Calculated properties

Na2AgTlF6 (R3) by HSE06 (remark: doubtful) -> calculated widest gap near the Fermi level 3.054 eV
Mn1 Pt2 Se6, neutral platinum vacancy in a sheet, 27-atom cell, from the pure elements by HSE06 (remark: doubtful: it includes the strain energy of another functional's geometry) -> formation energy 3.65 eV
La2InGa (Fm-3m), (110) surface, 10.8 Å film by r2SCAN -> work function 2.82 eV
Sc2Ir5P2 (P4/mmm), neutral Ir vacancy (12-fold site), 36-atom cell, from the pure elements by PBEsol -> formation energy 2.09 eV
RhPd3Te6 (R3) by optB88-vdW (remark: doubtful) -> density of states within about 0.4 eV of the Fermi level 0.488 states/eV per atom
TiSn4S5Se5, sheet by LDA -> ionization energy 6.00 eV
Ag3 Al4 Cu1 O8 (No. 166) by PBEsol -> elastic constant C33 514.8 GPa, elastic constant C44 25.12 GPa, highest zone-centre vibration of the computed cell 708.5 cm⁻¹, energy of mixing from CuAlO2 and AgAlO2 in the R-3m structure 10.60 meV/atom, Poisson's ratio (Hill average) 0.324
Mg8Rh2Au (P-1), neutral Mg vacancy (next to 1 Au, 6 Mg and 3 Rh), 33-atom cell, from the pure elements by HSE06 (remark: doubtful: it includes the strain energy of another functional's geometry) -> formation energy 1.13 eV
In2 La3(010) slab (No. 71), 7.4 Å film by HSE06 (remark: doubtful) -> work function 3.95 eV
Al3 Ni4 Zn1 (No. 123) by SevenNet-0 (machine-learned potential) (remark: without LO-TO splitting) -> highest zone-center phonon frequency 327 cm-1
BaFeTeO6 (P312) by r2SCAN (remark: doubtful) -> hole mass (harmonic mean over directions) 4.220 m_e
Al2 Ti1(010) slab (No. 59), 9.4 Å film by PBEsol -> density of states within about 0.2 eV of the Fermi level 0.827 states/eV per atom
ordered Mg0.2Cd0.6Hg0.2Te(010) slab (No. 8), 6.9 Å film by r2SCAN -> calculated band gap 1.86 eV
Al2 Br3 P3 Si2 (No. 157), two-dimensional crystal, 1 layer by HSE06+D3 (remark: doubtful) -> electron affinity 3.33 eV
In5PAs3Sb (Imm2), (100) surface, 8.7 Å film by HSE06 -> calculated smallest direct gap 1.255 eV
SnNb2O6 (tin niobate) (No. 15), (001) surface, 5.6 Å film by HSE03 (remark: doubtful: the cells may differ in a second way, such as a distortion that only some of them made, so their differences needn't come from the stated change) -> ionization energy 7.56 eV